SrCaTi2O6 (I-42m), neutral Li interstitial, 40-atom cell, from the pure elements by PET-OMat-S (machine-learned potential) → E_f 0.3 eV
Si2CGe (R3m), Sb substituting for Si (3-fold site), 25% Sb by PBEsol → lattice constant a 3.689 angstrom, unit-cell parameter c 17.61 angstrom, average distance from the dopant site to its 3 nearest neighbors 2.230 angstrom, volume change per atom 18.04 %
CaGa2Sb2 (R-3m), (11-20) surface, 6.5 Å film by PBE → work function 4.0 eV
NbCoPb (F-43m) by LDA (remark: doubtful) → average high-frequency dielectric constant 25.70
orthorhombic Fe5PtNi4 (Pmmm), (110) face, 6.3 Å film by MACE-MPA-0 (machine-learned potential) → surface energy γ 2.0 J/m^2
orthorhombic Hf3ZrC4 (Pmmm), Sc_Zr, 1 in 4 by r²SCAN → substitutional energy 0.9 eV
BiSbSeTe2, isolated sheet by HSE06 → computed widest DOS gap near the Fermi level E_F 0.918 eV, computed gap between the highest occupied and lowest unoccupied levels 0.918 eV
SiGe (R3m), neutral Ge vacancy (next to 1 Ge and 3 Si), under +0.5% of biaxial strain in the (0001) plane ({111} on the underlying cubic axes), 32-atom cell, Si-rich by rev-vdW-DF2 (remark: doubtful: it includes the strain energy of another functional's geometry) → E_f 3.1 eV
monoclinic Al2AsP (P21/m) by PET-OMAD-S (machine-learned potential) → longitudinal sound speed in the polycrystalline material 6.120 km s⁻¹, polycrystalline transverse sound velocity 3.353 km s⁻¹, Debye temperature from elastic constants 395.1 K
cubic Sr4SeS3 (Pm-3m) by PBEsol → V/N 28 A^3/atom
hexagonal TaWN2 (P-6m2) by r²SCAN → D(E) averaged from about 0.4 eV below to about 0.4 eV above E_F 0.391 states/eV per atom
rhombohedral In3GaO6 (R3) by PBE → computed VBM–CBM gap 1.0 eV
trigonal Ga2SeS (P3m1) by PBE+D3(BJ) → lattice constant a 3.694 angstrom, unit-cell parameter c 15.62 angstrom, mass density 4.507 g/cm3, nearest-neighbor distance averaged over all atoms 2.418 angstrom, average layer-to-layer distance 7.808 angstrom
tetragonal TiCuAl2 (P4/mmm), (110) face, 8.1 Å film by PBE (remark: doubtful: it includes the strain energy of another functional's geometry) → surface energy γ 1.4 J/m^2
BN (Fmm2), neutral N vacancy, 24-atom cell, B-rich by MACE-MPA-0 (machine-learned potential) (remark: doubtful: it includes the strain energy of another functional's geometry) → E_f 3.9 eV
tetragonal lithium hydroxide (P4/nmm), isolated sheet, 2 layers by PBE+D3(BJ) → energy of cleavage 0.5 J/m^2